First-principles data

Crystal; Space group; System; Method; Remark; Result
CuAg2C3N3SeS2; Cm; -; hybrid DFT (HSE06); doubtful: it includes the strain energy of another functional's geometry; alloy formation enthalpy from the Cm parent compounds CuAg2C3N3S3 and CuAg2C3N3Se3 -1.658 meV/atom
tetragonal BaCaMg; #107; -1% isotropic strain within the (110) plane; DFT-PBEsol; -; calculated E_gap 0.00 eV